| formula | symmetry | theory | result |
|---|---|---|---|
| FeAuI₄ | I4̄, #82 | r²SCAN+U+rVV10 | closest Fe–I contact distance 2.57 angstrom; closest Au–I contact distance 2.76 angstrom |
| Cs4Au2O | C2/m | r²SCAN | m*h,b 1.9 m₀; valence-band hole effective mass at an angle of 5° to a 22 m₀ |